Computed values

Within RPBE ΔSCF on r2SCAN+rVV10 geometries, a surface Mo atom (bonded to 10 Mo, and to 2 C of the adsorbate; 0.2 Å above the adsorbate-free surface's top heavy atom) beside intact adsorbed benzotriazole on bare Mo(110) (coverage 0.89 per nm²) (remark: its lab check passed, but had no case like this) is found to have a core-level Mo 3d5/2 binding energy (from the Fermi level, calibrated to one measured line) of 227.81 eV and a core-level Mo 3d5/2 binding-energy shift (relative to the substrate's own line) of -0.08 eV.